Computed values

According to HSE06 hybrid DFT, interstitial W in monoclinic HfO2 in P21/c (net spin 1 μB at charge +3 and 0 μB at charge +2) (remark: the host also self-traps holes; such barriers missed their lab check, and real ones can be far lower) has a Marcus capture barrier (hole capture at charge +2) of 1.56 eV.